Calculations on rhombohedral zinc silicon phosphide (11-20) (No. 160) (film 5.7 angstroms in thickness) with DFT (PBE) yield a density of states within about 0.2 eV of the Fermi level of 0.355 states/eV per atom.

With vdW-DF2, we obtain for tetragonal rutile vanadium dioxide (001) (film 7.1 angstroms in thickness) a density of states within about 0.2 eV of the Fermi level of 0.425 states/eV per atom, a spin polarisation near the Fermi level of 98.59 % and a largest spin moment on one atom of 0.977 μB.

With DFT-LDA, we obtain for monoclinic Ge2 Pd1 Pt1 (No. 11) a density of states within about 0.2 eV of the Fermi level of 0.260 states/eV per atom.

With DFT (r2SCAN), we obtain for PtAuSn8 (C222) (remark: doubtful) a density of states within about 0.2 eV of the Fermi level of 0.387 states/eV per atom.